Calculations on the Rh_i defect in monoclinic HfO2 (P21/c, monoclinic) (defect charge of +1) with r2SCAN yield a Bader effective charge of an individual O atom at a distance of 3.4 Å from the defect center of -1.36 e and a ⟨q_Bader⟩ over 2 O atoms at 4.2 Å from the defect centre of -1.34 e.
With r2SCAN on r2SCAN+rVV10 geometries, we obtain for an O atom (bonded to C and Si; one of 3 alike) of intact adsorbed Si(OEt)4 on bare α-Al2O3(0001) (coverage 0.73 per nm²) a net Bader charge of the oxygen atom in the ground state of -1.39 e, a final-state Bader charge of O, including the core-hole charge of -0.78 e, a core-hole-induced increase in the adsorbate's Bader electron count (overestimates CT) of 0.09 and a difference between the highest and lowest initial-state O 1s shifts of like atoms of 0.09 eV.
With r2SCAN, we obtain for the P_O defect in InGaZnO4 (P2/m, monoclinic) (Ga and Zn ordered in rows, charge +1, on the O site with 2 Ga at 1.90 Å and 2 Zn at 1.99 to 2.34 Å, atom: O with 1 P at 1.71 Å and 1 In at 2.13 Å, 1.7 Å from the defect) a net Bader charge on O in the ground state of -1.40 e and a Δq_Bader(O) relative to the pristine bulk of -0.12 e.
Calculations on the C_i defect in alpha-quartz SiO2 (defect charge of +2) with r2SCAN (remark: metastable, as the same atoms form a lower defect) yield a Bader effective charge of an individual O atom at a distance of 4.1 Å from the defect center of -1.61 e and a Bader effective charge of an individual O atom at a distance of 4.2 Å from the defect center of -1.61 e.
With r2SCAN on r2SCAN+rVV10 geometries, we obtain for an O atom (bonded to Mo; one of 2 alike) of intact adsorbed MoO2Cl2 on Si0.5Ge0.5(100), with OH on each dimer's Si and H on its Ge, on alternate sides of the row (coverage 0.82 per nm²) (remark: one random arrangement of the alloy; at best metastable, as a reacted form is lower; less sure, as electrons probably drifted into a level that the hole pulls down) a final-state Bader charge of O, including the core-hole charge of -0.51 e and a core-hole-induced increase in the adsorbate's Bader electron count (overestimates CT) of 0.62.
With r2SCAN on r2SCAN+rVV10 geometries, we obtain for a surface O atom (bonded to H and Ga; level with the surface's top heavy atom; one of 6 alike) of (110)-oriented GaAs whose outermost Ga atoms each carry one OH and whose outermost As atoms each carry one H (remark: the surface is metastable, as it has a lower form) a net Bader charge of the oxygen atom in the ground state of -1.28 e and a final-state Bader charge of O, including the core-hole charge of -0.77 e.
Calculations on the Ir_In defect in bixbyite In2O3 (charge state 0, at the In site with 6 O neighbors at 2.18 Å) with r2SCAN yield a ⟨q_Bader⟩ over 6 O atoms at 2.1 Å from the defect centre of -1.18 e, a ⟨q_Bader⟩ over 6 In atoms at 3.3 Å from the defect centre of 1.92 e and a ⟨q_Bader⟩ over 3 In atoms at 3.8 Å from the defect centre of 1.93 e.
Calculations on an O atom (bonded to H and C, and to Zr of the surface; donating an H bond to O) of intact adsorbed acetylacetone (enol) on bare monoclinic ZrO2(-111) (coverage 0.75 per nm²) with r2SCAN on r2SCAN+rVV10 geometries (remark: at best metastable, as a reacted form is lower) yield a net Bader charge of the oxygen atom in the ground state of -1.22 e, a final-state Bader charge of O, including the core-hole charge of -0.79 e and a core-hole-induced increase in the adsorbate's Bader electron count (overestimates CT) of 0.25.
With r2SCAN on r2SCAN+rVV10 geometries, we obtain for an O atom (in C5O5W; bonded to C; one of 4 alike) of reacted W(CO)6 (split into C5O5W (on Al and Ni) and CO (on Ni)) on bare NiAl(110) (coverage 1.08 per nm²) (remark: other products may be lower) a net Bader charge of the oxygen atom in the ground state of -1.14 e, a final-state Bader charge of O, including the core-hole charge of -0.73 e, a core-hole-induced increase in the adsorbate's Bader electron count (overestimates CT) of 0.82 and a difference between the highest and lowest initial-state O 1s shifts of like atoms of 0.17 eV.
Calculations on N on O's site in rhombohedral LaAlO3 (R-3c) (charge +3) with r2SCAN yield a ⟨q_Bader⟩ over 2 O atoms at 2.8 Å from the defect centre of -1.57 e, a Bader effective charge of an individual O atom at a distance of 2.9 Å from the defect center of -1.56 e, a Bader effective charge of an individual O atom at a distance of 3.0 Å from the defect center of -1.56 e, a ⟨q_Bader⟩ over 2 O atoms at 3.2 Å from the defect centre of -1.56 e, a Bader effective charge of an individual La atom at a distance of 3.2 Å from the defect center of 2.17 e and a Bader effective charge of an individual La atom at a distance of 3.3 Å from the defect center of 2.15 e.
With r2SCAN, we obtain for C on O's site next to a vacancy of O in beta-Ga2O3 (C2/m) (charge 0, on the Ga site with 4 O at 1.84 to 1.87 Å, the O site with 3 Ga at 1.84 to 1.94 Å and the O site with 4 Ga at 1.87 to 2.07 Å) a Bader effective charge of an individual O atom at a distance of 4.2 Å from the defect center of -1.33 e, a Bader effective charge of an individual Ga atom at a distance of 4.2 Å from the defect center of 1.80 e, a ⟨q_Bader⟩ over 2 O atoms at 4.4 Å from the defect centre of -1.31 e, a Bader effective charge of an individual Ga atom at a distance of 4.5 Å from the defect center of 1.68 e and a Bader effective charge of an individual Ga atom at a distance of 5.0 Å from the defect center of 1.87 e.
With r2SCAN on r2SCAN+rVV10 geometries, we obtain for a surface O atom (bonded to 3 Ti; accepting an H bond from N; 0.1 Å below the adsorbate-free surface's top heavy atom) beside reacted SiMe2(NMe2)2 (turned into C6H19N2Si (with H from the slab, with no bond to the surface)) on TiN(111), with a full layer of O in the places of the next N, and H on one O in three (coverage 1.08 per nm²) (remark: an idealized termination; other products may be lower; the hole is probably overscreened in this small cell) a final-state Bader charge of O, including the core-hole charge of -0.83 e.
Calculations on an O atom (bonded to 4 Hf at 2.05 to 2.22 Å; 2.6 Å from the defect's centre; 4.5 Å into the monoclinic HfO2(010) from the electrode's outer plane) at interstitial O (2.0 Å into the monoclinic HfO2(010) from the electrode's outer plane) in a stack of monoclinic HfO2(010) between TiN(001) electrodes with 3.7 more O per nm² with r2SCAN (remark: one small model of the interface; includes a wider rearrangement of the stack) yield a ground-state net Bader charge on the oxygen atom of -1.38 e and an electron gain on the core-hole atom in bands within about 1 eV of the Fermi level of 0.00.
Calculations on a surface O atom (bonded to H and Si, and to Ga of the adsorbate; donating an H bond to O; level with the adsorbate-free surface's top heavy atom) beside intact adsorbed GaMe3 on Si(100)-(2×1), with one OH and one H on each dimer, and every OH on the same side of the row (coverage 0.85 per nm²) with r2SCAN on r2SCAN+rVV10 geometries yield a net Bader charge of the oxygen atom in the ground state of -1.50 e and a final-state Bader charge of O, including the core-hole charge of -0.93 e.
With r2SCAN on r2SCAN+rVV10 geometries, we obtain for an O atom (bonded to H and N) of gaseous nitric acid (HNO3) (free molecule) a net Bader charge of the oxygen atom in the ground state of -0.74 e and a final-state Bader charge of O, including the core-hole charge of -0.60 e.
Calculations on C on O's site in rutile SnO2 (P42/mnm) (charge +2, atom: O with 1 C at 1.28 Å and 2 Sn at 2.14 to 2.43 Å, 1.3 Å from the defect) with r2SCAN (remark: the vacancy's electrons may be shared out unevenly) yield a net Bader charge on O in the ground state of -1.26 e and a Δq_Bader(O) relative to the pristine bulk of 0.03 e.
Calculations on an O atom (in O2S; bonded to S, and to Cu of the surface; one of 2 alike) of reacted SO2Cl2 (split into O2S (on Cu) and 2 × Cl (on Cu)) on uncovered (111) face of copper (adsorbate coverage of 1.14 per nm²) with r2SCAN on r2SCAN+rVV10 geometries (remark: other products may be lower) yield a net Bader charge of the oxygen atom in the ground state of -1.22 e, a final-state Bader charge of O, including the core-hole charge of -0.80 e and a core-hole-induced increase in the adsorbate's Bader electron count (overestimates CT) of 0.90.
With r2SCAN on r2SCAN+rVV10 geometries, we obtain for a surface O atom (bonded to 3 Ir, and to Al of the adsorbate; 0.1 Å above the adsorbate-free surface's top heavy atom) beside intact adsorbed AlCl3 on Ir(111)-(2×2) with 0.25 ML of O in fcc sites (adsorbate coverage of 0.98 per nm²) a net Bader charge of the oxygen atom in the ground state of -1.16 e and a final-state Bader charge of O, including the core-hole charge of -0.81 e.
Calculations on an O atom (bonded to C; one of 3 alike) of intact adsorbed W(CO)6 on uncovered (110) face of molybdenum (adsorbate coverage of 0.89 per nm²) with r2SCAN on r2SCAN+rVV10 geometries (remark: partly dissociated, with a bond stretched by over 18%) yield a net Bader charge of the oxygen atom in the ground state of -1.12 e and a difference between the highest and lowest initial-state O 1s shifts of like atoms of 0.23 eV.
Calculations on an O atom (bonded to 3 Ti at 2.09 to 2.40 Å and 2 Zr at 2.21 to 2.28 Å; 1.4 Å outside the electrode's outer plane that the polarization points away from) in a stack of TiN(111)/orthorhombic Hf0.5Zr0.5O2/TiN(111) stack with 5.6 additional O atoms per nm² with r2SCAN (remark: one small model of the interface; the oxide has a head-to-head domain wall) yield a ground-state net Bader charge on the oxygen atom of -1.41 e.
With r2SCAN, we obtain for Si on Hf's site next to interstitial H in HfZrO4 (Pc) (polar orthorhombic phase, Hf and Zr in alternate (001) planes, charge +1, atom: O with 1 Hf at 2.01 Å and 2 Zr at 2.03 to 2.13 Å, 1.9 Å from the defect) a net Bader charge on O in the ground state of -1.28 e and a Δq_Bader(O) relative to the pristine bulk of 0.06 e.
With r2SCAN, we obtain for an O atom (bonded to 1 Al at 1.89 Å, 1 W at 2.01 Å and 1 Hf at 2.09 Å; bonded to the added Al; 2.0 Å into the monoclinic HfO2(010) from the electrode's outer plane) at Al on Hf's site (3.0 Å into the monoclinic HfO2(010) from the electrode's outer plane) in a stack of monoclinic HfO2(010) between W(110) electrodes with 5.6 more O per nm² (remark: one small model of the interface) a ground-state net Bader charge on the oxygen atom of -1.38 e and an electron gain on the core-hole atom in bands within about 1 eV of the Fermi level of -0.02.
With r2SCAN, we obtain for O_i migration in Ni3Si (Pm-3m, cubic) (O surrounded by 4 Ni and 2 Si at the rate-determining saddle point for three-dimensional diffusion) a Bader charge on O of -1.39 e and an O Bader volume of 8.2 Å^3.
Calculations on a surface O atom (bonded to 3 Ru, and to Hf of the adsorbate; 0.1 Å above the adsorbate-free surface's top heavy atom) beside intact adsorbed HfF4 on Ru(0001), with a quarter layer of O in hcp hollows (2×2) (coverage 0.99 per nm²) with r2SCAN on r2SCAN+rVV10 geometries yield a net Bader charge of the oxygen atom in the ground state of -1.04 e and a final-state Bader charge of O, including the core-hole charge of -0.73 e.